Computed values

* hydroxylated monoclinic HfO2(001), with 7.6 bridging OH per nm², band of the Hf-O stretch of OH bonded to three Hf (one mode per cell) at the reacting site after the step O-H* + HfCl4 → O-HfCl3* + HCl, 1.1 nm² cell: r2SCAN+rVV10 (remark: the product may have lower forms; less sure, as it couples to atoms that were held) contrib. of named motion to band 58 %
* Ru(0001)/Ti(0001) coincidence interface with a solute S atom, one solute atom per 1.01 nm², matched at 16:13 surface cells, rotated by 13.9°, Ti strained by 2.2% and 2.2%: r2SCAN meta-GGA (remark: not checked against measurements; an idealized interface, with no sites tried inside the Ti; the conductor would break within itself first) surface segregation energy, substitutional solute in bulk Ru to the Ru fracture surface, negative if bound -4.84 eV